organosilicate glass (SiCOH) with CH3/Si = 2/3 (Si₂₇C₁₈O₄₅H₅₄ model), reaction Si-CH3 + H2 → Si-H + CH4 of one molecule with one Si-CH3 bond, transition state for one representative 1.83 Å Si–C bond, attacked Si coordinated by 3 O and 1 C, leaving C by 3 H and 1 Si at 109°, 110° and 113° to that bond / r2SCAN+rVV10 (remark: the glass is a bond-switching model; other bonds change too) / Bader effective charge of the Si being attacked: 3.19 e / Bader charge of the leaving carbon: -0.51 e / Bader charge q of the attacking H from the incoming molecule: -0.50 e / Bader effective charge of the H atom that undergoes transfer: 0.11 e
CH₂NH* dissociation to CHNH* + H* at the (110) surface of molybdenum / rev-vdW-DF2 (remark: this method missed its lab check) / transition-state energy relative to the adsorbed reactant: 0.38 eV / E_a,app (from the gas-phase reactant): -2.29 eV
the aqueous conversion of [Sn(H3SiO4)(H2O)4]⁺ (roughly square pyramidal, singlet, ligand bound by 1 O, protonated at O ×3) to [Sn(H3SiO4)(H2O)2]⁺ (trigonal pyramidal, singlet, ligand bound by 1 O, protonated at O ×3), balanced by liquid water; ligand, in any protonation state: silicate / LC-ωPBE-D3(BJ)/SMD//B3LYP-D4 with no outer waters (remark: not checked against measurements) / standard-state Gibbs free energy change (25 °C): -15.3 kJ mol⁻¹
monoclinic HfO₂ (P2₁/c), 4-coordinated O lattice site / r²SCAN / distance between O and its 4th closest Hf neighbour: 2.24 angstrom / k_stretch(O–Hf) for the 4th nearest Hf: 1.1 eV/Å² / shortest O–O distance from this O site: 2.52 angstrom / O–O stretching force constant for the nearest O neighbor: 4.9 eV/Å² / d(O–O) to the 2nd nearest O: 2.56 angstrom / O–O stretching force constant for the 2nd nearest O neighbor: 4.4 eV/Å²
Pt-segregated Mo(001)/TiN(001) coincidence interface, one impurity atom per 0.79 nm², near-coincidence match of 8:9 surface cells, in-plane rotation 45°, misfit accommodated by straining TiN -0.7% and -0.7% / PBEsol (remark: the same calculation in r2SCAN missed its lab check; an idealized interface, with no sites tried inside the TiN) / effect of solute on work of separation, per solute atom, Rice-Wang (positive = cohesion-enhancing, negative = embrittling), Mo-side fracture surface carrying the solute: 0.89 eV
Si(100)-(2×1), with one Cl on each dimer atom, Ge2H6 adsorbed, 1.18 nm² cell, gas at 10 Pa / transition-state theory on ωB97M-V//r2SCAN+rVV10 (remark: not checked against measurements) / log10 θ_mol,eq (fractional, non-reactive) at 250 °C: -9.3
aqueous cleavage of the B-O bond of [B(OH)2(OOH)-OH]⁻ by H2O2 (keeping its O-O bond), dissociative reaction path, 1 M etchant, 3 added explicit waters / ωB97M-V/SMD//B3LYP-D4 (remark: this method missed its lab check) / Gibbs free energy barrier at 25 °C (largest rise from the reactants or any preceding minimum): 63.4 kJ mol⁻¹ / log10(k_Eyring/s⁻¹) per bond at 25 °C with 1 mol/L etchant: 1.7 / log_10 of the second-order transition-state theory rate constant per bond in M⁻¹ s⁻¹ (25 °C, dilute limit): 1.7
CsCl-type LaMg, DFT-r2SCAN optimised crystal structure / r2SCAN + Boltzmann transport with a constant mean free path (remark: this method missed its lab check) / ordinary low-field Hall coefficient R_H at 295 K (negative for electrons): -0.903 ×10⁻¹⁰ m³/C
amorphous In-Ga-Zn oxide (In:Ga:Zn = 2:3:1), O atom (bonded to 1 In and 2 Ga; 3.58 Å from the defect) at interstitial H (charge +1; as a hydroxyl; nearest metals Ga at 2.4 Å, Ga at 2.5 Å, Ga at 2.8 Å, Ga at 2.8 Å and In at 3.2 Å) / HSE06 on r2SCAN geometries (remark: such values missed their lab check; a learned potential made the glass) / NQCC C_Q for ¹⁷O: 6.55 MHz
sub-stoichiometric tetragonal Hf₀.₇₅Zr₀.₂₅O₂ (P42/nmc) with 1.56% uncompensated vacancies on O sites, zero stress, one Hf₂₄Zr₈O₆₃ special quasirandom structure (SQS) / r²SCAN (remark: the same calculation in r2SCAN+rVV10 missed its lab check) / total energy relative to the ferroelectric orthorhombic phase (Pca21): 66.3 meV per formula unit
interstitial H near the interface of amorphous Al2O3 on amorphous InGa3Zn2O8, 2.4 Å into the amorphous Al2O3 from interface 2, bonded to 1 O at charge +1, bonded to 2 Al at charge -1 / HSE06 (remark: one site in one model) / spin-only total magnetic moment of the supercell, charge state +1: 0.00 μ_B / H–O bond length, the shortest bond of the H atom, in charge state +1: 1.026 angstrom / intrinsic atomic orbital charge, H atom, q = +1: 0.38 e
antipolar orthorhombic (Pbca) ZrO2 with Al on 3.12% of the cation sites, Ga on 3.12% of the cation sites and compensating vacancies on 1.56% of the O sites, stress-free, one quasi-random Zr30AlGaO63 cell / PBEsol (remark: not checked against measurements) / total energy relative to the ferroelectric orthorhombic phase (Pca21): 3.5 meV per formula unit
clean NiAl(110), surface Al atom (bonded to 6 Ni and 4 Al, and to C of the adsorbate; level with the adsorbate-free surface's top heavy atom) beside reacted GaEt3 (split into C4H10Ga (on Al and Ni) and C2H5 (on Al and Ni)), coverage 1.08 × 10¹⁴ cm⁻² / r2SCAN ΔSCF on r2SCAN+rVV10 geometries (remark: its lab check passed, but had no case like this; its calibration, in a metal, may not carry over; other products may be lower) / binding energy E_b of the aluminum 2p3/2 level with respect to the Fermi energy after calibration to one experimental line: 72.47 eV
yttrium silicide YSi (Cmcm), interstitial yttrium / PBEsol + transition-state theory with r2SCAN vibrations (remark: the same calculation in r2SCAN missed its lab check on diffusion in compounds) / base-10 logarithm of the c-axis defect diffusivity in cm²/s at 300 °C: -12.4
the gas-phase dissociation AsH(NHMe)2⁺ → AsH(NHMe)⁺ + NHMe / ωB97M-V//ωB97X-D3(BJ) (remark: not checked against measurements) / dissociation energy at 0 K: 1.68 eV
gaseous Al(MeCp)Me2, name: dimethyl(methylcyclopentadienyl)aluminium / binary-encounter-Bethe (BEB) theory on Hartree-Fock orbitals with an ωB97M-V threshold (remark: not checked against measurements) / 50 eV total electron ionisation (EI) cross-section: 21.2 Å² / 70 eV total electron ionisation (EI) cross-section: 22.3 Å² / 100 eV total electron ionisation (EI) cross-section: 21.5 Å² / 200 eV total electron ionisation (EI) cross-section: 16.8 Å² / 500 eV total electron ionisation (EI) cross-section: 9.69 Å² / 1000 eV total electron ionisation (EI) cross-section: 5.84 Å²